{"formula": "parallel bilayer of CdI2-type PbCl2 midway between AbC AbC and AbC BcA stacking", "case": "site order: bottom to top, uppercase = anion", "xc": "HSE06-D3(BJ) on r2SCAN+rVV10 geometries", "remark": "not checked against measurements; sensitive to the layer spacing, which this method didn't relax", "energy relative to AbC AbC stacking [meV per unit cell]": 21.69}
{"formula": "AbC CaB-stacked HfSSe on ZrS₂, with HfSSe ordered Se-Hf-S from the bottom", "case": "anion positions in capital letters, lowest plane first, strained to remove the lattice mismatch", "xc": "optB86b-vdW", "remark": "not checked against measurements; sensitive to the choice of valence shells", "energy relative to AbC AbC stacking [meV per unit cell]": 80.59, "interlayer spacing between the facing atomic planes [Å]": 3.545}
{"formula": "HfSe₂-supported SnSSe layer (S-Sn-Se bottom to top) in the registry halfway between AbC AbC and AbC BcA", "case": "anion positions in capital letters, lowest plane first, strained to remove the lattice mismatch", "xc": "rev-vdW-DF2", "remark": "not checked against measurements; sensitive to the choice of valence shells", "energy relative to AbC AbC stacking [meV per unit cell]": 29.33, "interlayer spacing between the facing atomic planes [Å]": 3.102}
{"formula": "a parallel bilayer of MgBr2 on ZrSe2 in AbC CaB stacking", "case": "sites lettered from the bottom, anions in capitals, strained to a common lattice", "xc": "r2SCAN+rVV10", "remark": "not checked against measurements", "energy relative to AbC AbC stacking [meV per unit cell]": 63.08, "interlayer spacing between the facing atomic planes [Å]": 3.823, "electrostatic potential step (vacuum above minus below) [mV]": 100.2}
{"formula": "ZrSSe-on-ZrS₂ heterobilayer at a fractional upper-layer shift of 5/12 of the long unit-cell diagonal from the AbC CaB registry, ZrSSe ordered S-Zr-Se bottom to top", "case": "bottom-up stacking notation with anions in capitals, lattice-matched by strain, the AbC AbC registry lies at 1/3", "xc": "r2SCAN+rVV10", "remark": "not checked against measurements", "energy relative to AbC AbC stacking [meV per unit cell]": 10.95, "interlayer spacing between the facing atomic planes [Å]": 3.069, "electrostatic potential step (vacuum above minus below) [mV]": -48.6}
{"formula": "bilayer of ZrSSe (Se-Zr-S from the bottom) on ZrSSe (S-Zr-Se from the bottom) midway between AbC AbC and AbC BcA stacking", "case": "site order: bottom to top, uppercase = anion", "xc": "r2SCAN+rVV10", "remark": "not checked against measurements", "energy relative to AbC AbC stacking [meV per unit cell]": 27.30, "interlayer spacing between the facing atomic planes [Å]": 3.255}
{"formula": "SnSSe (S-Sn-Se from the bottom) on PtSe₂ bilayer in AbC BcA stacking", "case": "anion positions in capital letters, lowest plane first, strained to remove the lattice mismatch", "xc": "r2SCAN+rVV10", "remark": "not checked against measurements", "energy relative to AbC AbC stacking [meV per unit cell]": -1.27, "interlayer spacing between the facing atomic planes [Å]": 3.026, "electrostatic potential step (vacuum above minus below) [mV]": 279.1, "interlayer shear mode of rigid layers [cm-1]": 16.5, "interlayer breathing mode of rigid layers [cm-1]": 28.2, "electron transfer from the lower layer to the upper [×10¹² cm⁻²]": 1.70}
{"formula": "a parallel bilayer of CdCl2 with its upper layer shifted 5/12 of the cell's long diagonal from AbC CaB stacking", "case": "sites lettered from the bottom, anions in capitals, AbC AbC is at 1/3", "xc": "r2SCAN+rVV10", "remark": "not checked against measurements", "energy relative to AbC AbC stacking [meV per unit cell]": 7.40, "interlayer spacing between the facing atomic planes [Å]": 3.056}
{"formula": "a parallel bilayer of MgBr2 on SnSe2 in AbC BcA stacking", "case": "sites lettered from the bottom, anions in capitals, strained to a common lattice", "xc": "optB86b-vdW", "remark": "not checked against measurements; sensitive to the choice of valence shells", "energy relative to AbC AbC stacking [meV per unit cell]": 5.15, "interlayer spacing between the facing atomic planes [Å]": 3.246}
{"formula": "AbC CaB-stacked ZrSSe on PtSe₂, with ZrSSe ordered Se-Zr-S from the bottom", "case": "anion positions in capital letters, lowest plane first, strained to remove the lattice mismatch", "xc": "HSE06-D3(BJ) on r2SCAN+rVV10 geometries", "remark": "not checked against measurements; sensitive to the layer spacing, which this method didn't relax", "energy relative to AbC AbC stacking [meV per unit cell]": 170.23}
{"formula": "AbC CaB-stacked SnSSe on SnS₂, with SnSSe ordered Se-Sn-S from the bottom", "case": "anion positions in capital letters, lowest plane first, strained to remove the lattice mismatch", "xc": "optB86b-vdW", "remark": "not checked against measurements; sensitive to the choice of valence shells", "energy relative to AbC AbC stacking [meV per unit cell]": 85.14, "interlayer spacing between the facing atomic planes [Å]": 3.719}
{"formula": "a bilayer of BiTeCl (Cl-Bi-Te from the bottom) on BiTeCl (Te-Bi-Cl from the bottom) in AbC CaB stacking", "case": "sites lettered from the bottom, anions in capitals", "xc": "DFT (LDA)", "remark": "not checked against measurements", "energy relative to AbC AbC stacking [meV per unit cell]": 64.64, "interlayer spacing between the facing atomic planes [Å]": 3.459}
{"formula": "SnSe₂-supported ZrSSe layer (Se-Zr-S bottom to top) in the registry halfway between AbC AbC and AbC BcA", "case": "anion positions in capital letters, lowest plane first, strained to remove the lattice mismatch", "xc": "r2SCAN+rVV10", "remark": "not checked against measurements", "energy relative to AbC AbC stacking [meV per unit cell]": 21.78, "interlayer spacing between the facing atomic planes [Å]": 3.250, "electrostatic potential step (vacuum above minus below) [mV]": 68.1}
{"formula": "parallel bilayer of MgI2 with its upper layer shifted 7/12 of the cell's long diagonal from AbC CaB stacking", "case": "stacking letters run upward from the bottom, anion sites capitalized, AbC AbC falls at 1/3", "xc": "r2SCAN+rVV10", "remark": "not checked against measurements", "energy relative to AbC AbC stacking [meV per unit cell]": 9.17, "interlayer spacing between the facing atomic planes [Å]": 3.679}